ordered Hf0.5Zr0.5O2 in No. 7, Pt diffusing interstitially, an ordered alloy, path: the lowest for long-range travel along one line, charge 0 by DFT (r2SCAN) (remark: not checked against measurements) => migration barrier 0.87 eV
W2C (ditungsten carbide) in No. 162, Co diffusing interstitially by PBEsol on r²SCAN geometries (remark: not checked against measurements) => migration barrier (in all three dimensions) 2.18 eV, solution energy at the highest saddle (against bulk Co) 4.59 eV
cubic diamond (carbon), Al diffusing interstitially, path: the lowest for long-range travel, charge +1 by DD-r²SCAN => migration barrier 0.61 eV
NiSi (nickel monosilicide) in No. 62, vacancy-mediated Ti diffusion, on Ni's site, paired with a vacancy of Ni, axes b < a < c by RPBE on r²SCAN geometries (remark: not checked against measurements; an upper bound; activation energies built on it missed their lab check) => migration barrier (along [010]) 1.92 eV, upper bound on the migration barrier (in all three dimensions) 2.39 eV, top of the highest hop in which the guest moves (above the lowest guest-vacancy pair) 0.85 eV
Re (rhenium) in No. 194, vacancy-mediated Si diffusion, on Re's site, paired with a vacancy of Re by DFT (r2SCAN) (remark: not checked against measurements) => migration barrier (in all three dimensions) 1.57 eV, top of the highest hop in which the guest moves (above the lowest guest-vacancy pair) 1.00 eV, solute-vacancy binding energy (positive if they attract) 0.30 eV
diffusion of the Si vacancy along the (101) twin boundary in C54 TiSi2, with a the shortest axis and c the longest by DFT-PBEsol (remark: not checked against measurements) => migration barrier (along [010]) 1.55 eV, migration barrier (along [-101]) 0.80 eV, migration barrier in the easiest direction minus the bulk's 0.32 eV, migration barrier in the easiest direction minus the bulk's, plus the segregation energy -1.08 eV
diffusion of the interstitial H in bulk CsCl-type IrAl by DFT (r2SCAN) (remark: not checked against measurements) => migration barrier 0.56 eV
Al adatom on Al/Ti-terminated L10 TiAl(101), ideal cut by DFT-PBEsol (remark: the same calculation in r2SCAN missed its lab check on pure metals' adatoms; may include the magnetism of the slab's underside; uses lower magnetic states in which it wasn't relaxed) => migration barrier (along [010]) 0.02 eV, activation energy of diffusion, formation plus migration (along [010], stoichiometric crystal at 300 °C) 1.12 eV, migration barrier (across [010]) 0.20 eV, activation energy of diffusion, formation plus migration (across [010], stoichiometric crystal at 300 °C) 1.31 eV
Ta2C in P-3m1, Ta migration by the vacancy mechanism, self-diffusion by PBEsol on r²SCAN geometries (remark: not checked against measurements; activation energies built on it missed their lab check) => migration barrier (within the (001) plane) 3.11 eV, upper bound on the migration barrier (in all three dimensions) 5.78 eV
Ru (ruthenium), Ru-vacancy-assisted migration of Ru-site Ni, path: the lowest for long-range travel by DFT-PBEsol => migration barrier 2.12 eV
surface V_Al on HfAl(001) (CrB prototype, Al/Hf termination), ideal cut by RPBE (remark: the same calculation in r2SCAN missed its lab check on pure metals' adatoms; this ideal face wouldn't be stable in equilibrium) => migration barrier (along [100]) 0.71 eV, activation energy of diffusion, formation plus migration (along [100], stoichiometric crystal at 300 °C) 1.49 eV
NbC (niobium carbide) in No. 225, vacancy-mediated Cu diffusion, on Nb's site, paired with a vacancy of Nb by PBEsol on r²SCAN geometries (remark: not checked against measurements; the ideal crystal is unstable in this method; activation energies built on it missed their lab check) => migration barrier (in all three dimensions) 4.03 eV, top of the highest hop in which the guest moves (above the lowest guest-vacancy pair) 0.29 eV
Ti2CN in No. 141, W diffusing interstitially, an ordered alloy by DFT (r2SCAN) (remark: not checked against measurements) => migration barrier (along [100]) 1.12 eV, migration barrier (in all three dimensions) 1.30 eV, solution energy at the highest saddle (against bulk W) 11.84 eV, energy of the true interstitial above the lowest form, where it takes a host atom's site 0.01 eV, migration barrier as a true interstitial, never resting on a host atom's site 1.29 eV
WSi2 (tungsten disilicide) in No. 139, Li diffusing interstitially by PBEsol on r²SCAN geometries (remark: not checked against measurements) => migration barrier (within the (001) plane) 2.26 eV, upper bound on the migration barrier (in all three dimensions) 3.11 eV
LuSi (lutetium monosilicide) in No. 63, Lu-Si divacancy by RPBE (remark: the same calculation in r2SCAN missed its lab check on diffusion in compounds; a lower path may exist) => migration barrier (along a) 1.70 eV, activation energy of diffusion, formation plus migration (along a, stoichiometric crystal at 300 °C) 4.75 eV, migration barrier (along b) 1.86 eV, activation energy of diffusion, formation plus migration (along b, stoichiometric crystal at 300 °C) 4.91 eV
α-quartz silica, As diffusing interstitially, path: the lowest for long-range travel along one line, charge -1 by DFT (r2SCAN) (remark: not checked against measurements) => migration barrier 0.81 eV
Al3Zr in I4/mmm, Zr vacancy, D023 structure by DFT-PBEsol (remark: the same calculation in r2SCAN missed its lab check on diffusion in compounds) => migration barrier (in the basal plane) 3.45 eV, activation energy of diffusion, formation plus migration (in the basal plane, stoichiometric crystal at 300 °C) 5.03 eV
β-silicon nitride in No. 176, Ca diffusing interstitially, path: the lowest for long-range travel along one line, charge +2 by DFT (r2SCAN) (remark: not checked against measurements) => migration barrier 0.16 eV, migration volume (positive if pressure raises the barrier) 0.5 Å³, slope of the migration barrier with tensile biaxial strain in the (001) plane -25 meV/%, slope of the migration barrier with tensile strain under uniaxial stress along [100] -7 meV/%
diffusion of the O vacancy along the (01-12) twin boundary in corundum Al2O3, charge +2 by DD-PBE0 (remark: not checked against measurements; no finite-size charge correction) => migration barrier (along [2-1-10]) 1.24 eV, migration barrier (along [01-1-1]) 1.12 eV, migration barrier in the easiest direction minus the bulk's -0.78 eV
Nb (niobium), Nb-vacancy-assisted migration of Nb-site Re, path: the lowest for long-range travel by DFT-PBEsol => migration barrier 1.80 eV
diffusion of the Co self-interstitial along the coincidence interface of Si-terminated CoSi2(111) with Ti(0001), matched at 7:12 surface cells, rotated by 10.9°, Ti strained by -2.2% and -2.2% by RPBE (remark: the same calculation in r2SCAN missed its lab check; an idealized interface; the defect probably lies lower away from the interface; not relaxed in its magnetic state; the interface was relaxed in a higher electronic state) => migration barrier (along [-101]) 2.47 eV, migration barrier (along [1-21]) 2.47 eV, migration barrier in the easiest direction minus the bulk's 0.13 eV, migration barrier in the easiest direction minus the bulk's, plus the segregation energy 0.14 eV
TiC in Fm-3m, Pt migration by the interstitial mechanism by DFT (r2SCAN) (remark: not checked against measurements) => migration barrier (in all three dimensions) 2.92 eV, solution energy at the highest saddle (against bulk Pt) 9.85 eV, energy of the true interstitial above the lowest form, where it takes a host atom's site 2.76 eV, migration barrier as a true interstitial, never resting on a host atom's site 0.66 eV
B1 zirconium nitride, O diffusing interstitially, path: the lowest for long-range travel by RPBE (remark: not checked against measurements) => migration barrier 2.17 eV, migration volume (positive if pressure raises the barrier) 3.5 Å³, slope of the migration barrier with tensile biaxial strain in the (001) plane (minimum over orientations) -396 meV/%, slope of the migration barrier with tensile biaxial strain in the (001) plane (maximum over orientations) 77 meV/%, slope of the migration barrier with tensile strain under uniaxial stress along [100] (minimum over orientations) -163 meV/%, slope of the migration barrier with tensile strain under uniaxial stress along [100] (maximum over orientations) 226 meV/%
Rh in Fm-3m, N migration by the interstitial mechanism, path: the lowest for long-range travel by DFT (r2SCAN) => migration barrier 1.26 eV
wurtzite BeO in P63mc, Cu migration by the vacancy mechanism, path: the lowest for long-range travel within one plane, on Be's site, paired with a vacancy of Be, charge -2 by DFT (r2SCAN) (remark: not checked against measurements) => migration barrier 1.98 eV
Zr3Al in No. 221, Al on Zr's site paired with one Zr vacancy by RPBE (remark: the same calculation in r2SCAN missed its lab check on diffusion in compounds) => migration barrier 0.98 eV, activation energy of diffusion, formation plus migration (stoichiometric crystal at 300 °C) 3.62 eV
Rh adatom on CsCl-structured RhAl(111) with Al termination, ideal cut, lowest-energy termination by DFT (r2SCAN) (remark: this method missed its lab check on pure metals' adatoms; this ideal face wouldn't be stable in equilibrium) => migration barrier 2.13 eV, activation energy of diffusion, formation plus migration (stoichiometric crystal at 300 °C) 2.41 eV
Mo in Im-3m, Hf migration by the vacancy mechanism, on Mo's site, paired with a vacancy of Mo by optB86b-vdW on r²SCAN geometries (remark: not checked against measurements) => migration barrier (in all three dimensions) 1.26 eV, top of the highest hop in which the guest moves (above the lowest guest-vacancy pair) 0.88 eV, solute-vacancy binding energy (positive if they attract) 0.07 eV
the Pt adatom on Al/Pt-terminated fluorite PtAl2(110), ideal cut by RPBE (remark: the same calculation in r2SCAN missed its lab check on pure metals' adatoms; this ideal face wouldn't be stable in equilibrium) => migration barrier (along [-110]) 1.85 eV, migration barrier (across [-110]) 2.28 eV
Si (silicon), He diffusing interstitially, path: the lowest for long-range travel, charge 0 by hybrid DFT (HSE06) => migration barrier 0.73 eV
zircon-type ZrSiO4, Na diffusing interstitially, path: the lowest for long-range travel along one line, charge +1 by hybrid DFT (HSE06) (remark: not checked against measurements) => migration barrier 0.15 eV, migration volume (positive if pressure raises the barrier) 0.6 Å³, slope of the migration barrier with tensile biaxial strain in the (001) plane -25 meV/%, slope of the migration barrier with tensile strain under uniaxial stress along [100] -12 meV/%
β-gallium oxide, Ti diffusing interstitially, path: the lowest for long-range travel along one line, charge +4 by DFT (r2SCAN) (remark: not checked against measurements) => migration barrier 0.82 eV